HfO2 in Pca21, In on Hf's site
functional: r2SCAN
remark: the host may rearrange around In_Hf(+1)
trap level Et − Ev (+/0): -0.11 eV

(201)-oriented melilite-type Sr2ZnGe2OS6 surface, S termination above S, from the bulk band edges
functional: r2SCAN
conduction band minimum below the vacuum level: 3.80 eV

(100)-oriented K2Ni(H2P2O7)2·2H2O surface in P-1, no. 2, H (out of HO) termination above O (out of HO) and K
functional: r2SCAN+U
Δz of surface H (positive away from the slab center): -1.09 angstrom

Ge1 Se3 Tl2 in P-1, no. 2, interstitial Ge, in the growth regime where the defect forms most readily
functional: r2SCAN+rVV10 with HSE06 band edges
remark: further charges may be stable
E_form at the VBM (q = +4): 0.44 eV
E_form at the VBM (q = +3): 0.19 eV
E_form at the VBM (q = +2): -0.14 eV
E_form at the VBM (q = +1): 1.18 eV

3R-Ta2CS2 in R-3m, (0001) surface, ending in S over Ta
functional: r2SCAN+rVV10
specific surface energy: 0.20 J/m^2

Cu2TeS3 in Cc, (110) surface, ending in S over Te and CuS, from the bulk band edges
functional: r2SCAN
IP: 5.11 eV

(103)-oriented Ag1 Cu1 In2 S4 surface in I-42m, no. 121, half a plane of Ag termination above S
functional: r2SCAN
Δz of surface Ag (positive away from the slab center): -0.82 angstrom

(001)-oriented Ag2 Cu1 P1 Se4 surface in I-4, no. 82, Ag (out of AgCu) termination above 2 Se, from the bulk band edges
functional: r2SCAN
IP: 4.99 eV

Ag3 Ge3 P6 Sn2 in I-43m, no. 217, H in an interstitial position
functional: r2SCAN with HSE06 band edges
trap level Et − Ev (+/-): 0.30 eV
trap depth Ec − Et (+/-): 0.20 eV

Ge-I, Na in an interstitial position
functional: DD-RSH-CAM
trap level Et − Ev (+/0): 0.69 eV
donor ionization energy (+/0): 0.00 eV

Hf1 O4 Si1 in I4_1/amd, no. 141, B on the Si site paired with Al on the Si site
functional: HSE06
remark: the host may rearrange around Al_Si–B_Si(+1); Al_Si–B_Si can rearrange into a lower defect
trap level Et − Ev (+/0): 0.45 eV
donor ionization energy (+/0): 6.79 eV

(101)-oriented In1 Ru1 Sc2 surface in P4/mmm, no. 123, half a plane of In termination above Sc
functional: r2SCAN
specific surface energy: 1.72 J/m^2

wurtzite BeO, O vacancy defect paired with an O vacancy defect
functional: HSE06
remark: v_O–v_O(-4) may not be converged
spin magnetic moment in the -4 charge state: 0 μ_B

alpha-YSF, S vacancy defect
functional: r2SCAN with HSE06 band edges
remark: further charges may be stable
unpaired electron number in the q = +2 state: 0.00
unpaired electron number in the q = +1 state: 1

InPO4·2H2O in P21/c, (11-1) surface, ending in half a plane of H over H (out of O2H), 2 O (out of O2H), half a plane of H and 3 O
functional: r2SCAN
Δz of surface H (positive away from the slab center): -0.44 angstrom

Ba2Si5N8 in Pmn21, Ni on Si's site, site 4b at 0.25 0.66 0.19, in the growth that favours it most
functional: r2SCAN with HSE06 band edges
remark: further charges may be stable
E_form (EF at midgap): 2.91 eV

LaNiO2(O2) in P-1, (011) surface, ending in O over O, from the bulk band edges
functional: r2SCAN+U
IP: 6.46 eV

zinc-blende BeSe in F-43m, interstitial H, in the growth that favours it most
functional: r2SCAN with HSE06 band edges
E_form (EF at midgap): 2.72 eV

beta′-Gd2Mo3O12
functional: r2SCAN
net spin moment: 0.00 μ_B/atom

N3 Sc1 W1 in P2_1/m, no. 11, Dy on the Sc site
functional: HSE06
remark: 4f levels left out
trap level Et − Ev (+/0): 0.06 eV
donor ionization energy (+/0): 2.53 eV

In0.667Sc5.333WO12 in R-3, no. 148, random mixed crystal
functional: HSE06
energy of the lowest conduction band near the k-point (0.33, 0.5, 0.05) above the valence-band top: 4.65 eV
gap from the valence-band maximum to the conduction-band edge at zone-boundary k = (0, 1, 0.5): 4.76 eV

Ag2B2SeS3 in C2, (30-1) surface, ending in S over Ag2B2SeS, from the bulk band edges
functional: r2SCAN
IP: 5.65 eV

Ge0.75Zn0.25Se in Pnma, random alloy
functional: HSE06
calculated band gap with SOC: 1.90 eV
calculated direct band gap: 2.09 eV

(10-10)-oriented In1 La3 Ni1 S7 surface in P6_3, no. 173, S termination above S and La
functional: r2SCAN
magnetic moment within the atomic spheres of the uppermost Ni atoms: 1.39 μ_B